Simulation summary

thermal ALD of Al3Sc on the Al/Sc-terminated (111) surface of Al3Sc (first half-cycle ScCl3, second half-cycle AlH3(N(CH3)3)), doses: 10 Pa for 2 s then 100 Pa for 10 s, with 5 s purges by a mean-field microkinetic model on r²SCAN+rVV10//rev-vdW-DF2 (worse than guessing on published processes) (remark: this model missed its lab check; some by-products' volatility is assumed; saturation is unsure, as dense layers rebuild the surface; the cycles deposit an excess of the co-reactant's metal, with solid AlN favoured; the co-reactant alone keeps depositing its own metal) => net Al GPC at 400 °C 1.1e+07 atoms/nm², net Sc GPC at 400 °C 0.12 atoms/nm²
thermal ALD of RhAl on Al/Rh-terminated RhAl(110) from Rh(C2H4)2Cp, then Al(C2H5)3, doses: 10 Pa for 2 s then 100 Pa for 10 s, with 5 s purges by a mean-field microkinetic model on optB88-vdW//rev-vdW-DF2 (worse than guessing on published processes) (remark: this model missed its lab check; the model has no sink for the precursor's carbon, so any that stays limits growth; no growth of RhAl, with solid C favoured; that may be false, as this functional puts deposition too far uphill) => net Al GPC at 100 °C 0.00 atoms/nm², net Rh GPC at 100 °C 0.00 atoms/nm², net Al GPC at 200 °C 0.00 atoms/nm², net Rh GPC at 200 °C 0.00 atoms/nm², net Al GPC at 300 °C 0.00 atoms/nm², net Rh GPC at 300 °C 0.00 atoms/nm²